Computed values

Q: What does mBJ give for LuYO₃ [P3m1, no. 156] (superlattice with 3/3 periodicity)?
A: The CBM effective mass is 1.21 mₑ.

Q: What does revPBE+D3(BJ) give for an atomically thin sheet of bismuth sulphide (parallel bilayer, S-on-S stacking)?
A: The E_vac − E_VBM is 6.16 eV.

Q: What does HSE06@PBE give for ZnCd₂SeSTe [Pmm2, no. 25] (superlattice with 1/1 periodicity)?
A: The computed E_g is 1.18 eV.

Q: What does PBEsol give for Pb₂Mn₃V₃ [P6̄m2, no. 187]?
A: The volume is 14.8 Å³/atom.

Task: estimate the PBE+D3(BJ) result for an atomically thin sheet of BiSbTe₃ (double layer, interlayer rotation 180°, Te–Te eclipsed across the interface).
Answer: bilayer binding energy 0.236 J/m2

Task: estimate the PBE+D3(BJ) result for a sheet of GaSe (two layers, turned 180°, Se over a hollow).
Answer: CBM depth below vacuum 3.99 eV

Task: estimate the PBE result for ordered Hf₂.₅Ti₂.₅Nb [Pc, no. 7] (superlattice with 2/2 periodicity).
Answer: density of electronic states g(E) within roughly 0.4 eV on either side of the Fermi level 1.415 states/eV per atom

Task: estimate the LDA result for an atomically thin sheet of GaInSTe (bilayer, 180° twist, S above a hollow site) (remark: doubtful).
Answer: CBM depth below vacuum 4.15 eV

Task: estimate the r2SCAN+D3(BJ)-ATM result for WNb [Pm3̄m, no. 221] (superlattice with 1/1 periodicity).
Answer: volume 16.7 Å³/atom

Q: What does PBEsol give for Cu₂Pt₂RuCoTi₂ [Pmmm, no. 47] (superlattice with 1/1 periodicity)?
A: The net spin moment is 0.01 Bohr magnetons per atom.

Task: estimate the PBE result for TcNi [P4/nmm] (2 + 2 superlattice).
Answer: density 10.26 g/cm^3, average distance from each atom to its closest neighbor 2.552 Å, a 2.628 Å, unit-cell parameter c 7.337 Å, mean separation ⟨d⟩ between technetium and its 12 closest neighbors 2.659 Å and mean separation ⟨d⟩ between nickel and its 12 closest neighbors 2.578 Å

Q: What does PET-OMat-S (machine-learned potential) give for PdPtAu2 [P-6m2] (3 + 3 superlattice)?
A: The volume is 16.7 Å³/atom.

Task: estimate the r2SCAN result for CuNiCo [P3m1, no. 156].
Answer: net spin moment 0.83 Bohr magnetons per atom

Q: What does PBE give for CoAg [P-6m2]?
A: The density of electronic states g(E) within roughly 0.4 eV on either side of the Fermi level is 1.060 states/eV per atom, the spin polarization P close to the Fermi level is -71.81 % and the largest single-site spin moment (m_max) is 1.830 μ_B.

Q: What does PBE give for Al₄Cu₂NiCo [P4/mmm, no. 123] (superlattice with 2/2 periodicity)?
A: The formation energy per atom is -0.43 eV atom⁻¹.

Task: estimate the rev-vdW-DF2 result for a sheet of GeBrI (two layers, turned 180°, I over I) (remark: doubtful).
Answer: CBM depth below vacuum 4.69 eV

Q: What does PBE+D3(BJ) give for a sheet of Sb2SeTe2 (remark: doubtful)?
A: The E_vac − E_VBM is 5.41 eV.

Q: What does PET-OMAD-S (machine-learned potential) give for an atomically thin sheet of tungsten(IV) telluride (remark: doubtful: it includes the strain energy of another functional's geometry)?
A: The formation energy per atom is -0.03 eV atom⁻¹.

Q: What does PBE give for NiCoGeSi [Pmn2₁, no. 31] (superlattice with 2/2 periodicity)?
A: The formation energy per atom is -0.39 eV atom⁻¹.

Task: estimate the PBE result for Ga₂InAlSb₄ [P4̄m2, no. 115] (superlattice with 2/2 periodicity).
Answer: formation energy per atom -0.14 eV atom⁻¹

Task: estimate the PET-MAD-S 1.6 (machine-learned potential) result for InAl2N3 [Imm2].
Answer: volume 11.9 Å³/atom

Q: What does LAK give for TaNbN2 [Pmm2] (remark: doubtful: it includes the strain energy of another functional's geometry)?
A: The formation energy per atom is -1.27 eV atom⁻¹.

Task: estimate the revPBE result for ordered AlAs₀.₅P₀.₅ [R3m, no. 160].
Answer: CBM effective mass 0.32 mₑ

Q: What does PET-OMAD-S (machine-learned potential) give for In₆AsPSb₄ [P3m1, no. 156] (superlattice with 2/2 periodicity)?
A: The formation energy per atom is -0.08 eV atom⁻¹.

Task: estimate the rev-vdW-DF2 result for an atomically thin sheet of TiSSe (parallel bilayer, S-on-Se stacking) (remark: doubtful).
Answer: work function 5.63 eV

Q: What does PBEsol give for Mg₂PbHgSe₄ [P3m1, no. 156] (superlattice with 1/1 periodicity)?
A: The formation energy per atom is -0.70 eV atom⁻¹.

Q: What does PBE give for SnInCuAg₅ [Pm, no. 6] (superlattice with 2/2 periodicity)?
A: The mean separation ⟨d⟩ between tin and its 12 closest neighbors is 2.979 Å and the mean separation ⟨d⟩ between indium and its 12 closest neighbors is 2.969 Å.

Q: What does PBE+D3(BJ) give for an atomically thin sheet of BiSbS₃ (double layer, interlayer rotation 180°, S–S eclipsed across the interface)?
A: The computed lowest direct band-gap energy E_dir is 0.938 eV.

Task: estimate the LDA result for an atomically thin sheet of cadmium diiodide (180°-twisted bilayer with I directly above non-interfacial I).
Answer: CBM depth below vacuum 3.99 eV

Q: What does PBE+D3(BJ) give for an atomically thin sheet of WSSe (remark: doubtful)?
A: The E_vac − E_VBM is 5.02 eV.

Task: estimate the rev-vdW-DF2 result for an atomically thin sheet of moly disulfide (remark: doubtful: it includes the strain energy of another functional's geometry).
Answer: formation energy per atom -0.97 eV atom⁻¹

Task: estimate the LDA result for an atomically thin sheet of indium(II) selenide (bilayer, 180° twist, Se on top of In).
Answer: computed lowest direct band-gap energy E_dir 0.973 eV